[B2GP-PLYP-D3(BJ)//ωB97X-D3(BJ)] gas-phase electron-impact dissociative ionization SiF3(NCO) + e⁻ → NCO⁺ + SiF3 + 2e⁻ (remark: not checked against measurements): Eth (thermochemical, 0 K) = 17.26 eV
[scalar-relativistic Hartree-Fock] Li + Pd system (two neutral atoms in free space), lowest-energy electronic solution found, head-on encounter, energy as ECM (remark: not checked against measurements): closest-approach distance at 1000 eV = 0.3234 angstrom, closest-approach distance at 3000 eV = 0.1904 angstrom
[r2SCAN+rVV10] antipolar orthorhombic (Pbca) ZrO2, clamped to the polar phase's (001) plane at -1% biaxial strain, in its own lowest orientation: CN_eff(Zr) = 6.8, mean bond length of zirconium atoms = 2.144 angstrom, CN_eff(O) = 3.4, mean bond length of oxygen atoms = 2.142 angstrom
[r2SCAN] polar o-ZrO2 with 6.25% of the cations replaced by Ge, film orientation (111), biaxial strain -2%, one Zr30Ge2O64 SQS, switching path: uniform, via Pbcm, oxygen through the cation planes (remark: not checked against measurements): energy barrier for polarization reversal = 134.1 meV per formula unit, ΔE(reversed − initial), same dopant site occupancy = -9.4 meV per formula unit, half of the polarisation reversal 2P_s along the c-axis = 77.3 μC/cm²
[harmonic transition-state theory on rev-vdW-DF2] Pt(CH3)(CO)* → Pt(CH3)* + CO* on Pt(111) (remark: this method missed its lab check on barriers): decadic logarithm of the forward rate coefficient in s⁻¹ at 200 °C = 9.3, decadic logarithm of the forward rate coefficient in s⁻¹ at 300 °C = 9.9, decadic logarithm of the forward rate coefficient in s⁻¹ at 400 °C = 10.4, log₁₀(k_−1/s⁻¹), reverse step, per site with θ = 1 for each reacting adsorbate, T = 300 °C = 9.8
[scalar-relativistic r2SCAN] Cr + Os system (two neutral atoms in free space), lowest-energy electronic solution found, head-on encounter, energy as ECM (remark: not checked against measurements; lacks spin-orbit coupling, which matters here): closest-approach distance at 1 eV = 1.616 angstrom, closest-approach distance at 3 eV = 1.547 angstrom, closest-approach distance at 10 eV = 1.421 angstrom, closest-approach distance at 30 eV = 1.259 angstrom, closest-approach distance at 100 eV = 1.047 angstrom
[optB88-vdW//rev-vdW-DF2] NH2 on Rh(111) at an initial Cp coverage of 1.3 nm⁻², surface cell area 1.57 nm² (remark: the same calculation in rev-vdW-DF2 missed its lab check on clean surfaces; the clean surface's cell may differ in width): change in adsorbate binding energy from the clean surface (positive = weakened, negative = strengthened) = 0.08 eV
[rev-vdW-DF2] surface-bound CH3O on silicon-terminated tetragonal MoSi2(112): shortest O-Si distance (adsorbate O, surface Si) = 1.66 angstrom, intramolecular C–H bond length of the adsorbed species = 1.10 angstrom, intramolecular C–O bond length of the adsorbed species = 1.43 angstrom
[r2SCAN] amorphous indium-zinc oxide (1:5 In:Zn), Zn atom (neighbours O at 1.84, 1.87 and 1.92 Å; nearest metal Zn at 2.89 Å; 2.66 Å from the defect) at an O vacancy (charge +2; the missing O was bonded to 3 In and 2 Zn; nearest metals In at 2.5 Å, In at 2.5 Å, Zn at 2.5 Å, In at 2.6 Å and Zn at 2.7 Å) (remark: such values missed their lab check; a learned potential made the glass): ⁶⁷Zn NMR quadrupolar coupling parameter C_Q = 58.7 MHz, asymmetry ηQ of the quadrupole coupling tensor = 0.31
[ωB97X-D3(BJ)] gaseous SiCl2(NiPr2)⁻, singlet, anion of: dichloro(diisopropylamido)silicon: net Hirshfeld charge on the Si atom = 0.01 e, Hirshfeld partial charge on each chlorine atom = -0.32 e, Hirshfeld charge on the diisopropylamido ligand = -0.37 e
[HSE06 on r2SCAN geometries] a-InGaZnO (In:Ga:Zn = 2:1:1), Zn atom (bonded to 5 O; 3.70 Å from the defect) at an O vacancy (charge 0; the missing O was bonded to 2 Ga and 1 Zn; nearest metals Zn at 1.5 Å, Ga at 1.6 Å, Ga at 2.3 Å, Ga at 2.5 Å and Ga at 3.4 Å) (remark: such values missed their lab check; a learned potential made the glass): ⁶⁷Zn NMR quadrupolar coupling parameter C_Q = -21.0 MHz
[ωB97M-V//ωB97X-D3(BJ)] unimolecular decomposition SiOBr2⁻ → Br⁻ + SiOBr in vacuum (remark: not checked against measurements): 0 K dissociation energy = 2.20 eV